DFT results

Compound	Space group	Theory	Remark	E_mix (ref. KCN and NaCN, both Pnma) [meV atom⁻¹]
K3NaC4N4	Pm	r2SCAN	doubtful: the cell and its end members may not have kept one structure	5.036